Calculated properties

With HSE06 hybrid DFT, we obtain for the (110) surface of Cd2Mn3O8 [C2/m] (5.0 Å film) (remark: not the ground state) a surface energy of 1.09 J/m2.